Calculated properties

When Y₃Ni₃InSb₂(101) in Imm2 (non-spin-polarized) is calculated with r²SCAN, the surface energy γ is 1.33 J m⁻².
When NiPtS₂(116) in I4₁22 (non-spin-polarized) is calculated with r²SCAN, the surface energy γ is 1.07 J m⁻².
When KBaBiUO₇(111) in Ama2 is calculated with r²SCAN, the surface energy γ is 0.76 J m⁻².
We ran r²SCAN on ordered PtHg₀.₂Zn₀.₈(001) in P4/mmm and found that its surface energy γ is 1.05 J m⁻².
We ran r²SCAN on La₅Ni₄C₄(001) in I4̄m2 and found that its surface energy γ is 0.49 J m⁻².
We ran PBEsol on WAl(001) in P4/nmm and found that its surface energy γ is 1.40 J m⁻².
When the (111) surface of Nb5GeSb2 in I4/mcm is calculated with r2SCAN+rVV10, the surface energy γ is 1.92 J m⁻².
We ran r2SCAN+rVV10 on SrBe₂B(010) in C2/m (remark: perhaps lowered by a distortion) and found that its surface energy γ is 0.71 J m⁻².